complex of one oxygen vacancy and 2 hydrogen atoms near the a-SiO2/a-InGaZnO4 interface (0.8 Å into the amorphous InGaZnO4 from interface 1) was studied in HSE06 (remark: one site in one model; a lower structure may be missing; the passivant doesn't stay bonded at the defect; includes a wider rearrangement of the stack; an unsure charge correction; its depth differs with its charge; not checked against measurements), where its total binding energy with respect to 2 isolated H atoms (positive = stable), Fermi level at the a-InGaZnO4 valence band edge equals 11.30 eV, its passivation energy gain relative to 2 free H atoms (positive = bound), for a midgap Fermi level in a-InGaZnO4 equals 8.68 eV and its total energy gain from adding 2 free H atoms, with the Fermi level at the bottom of the conduction band of amorphous InGaZnO4 equals 6.05 eV.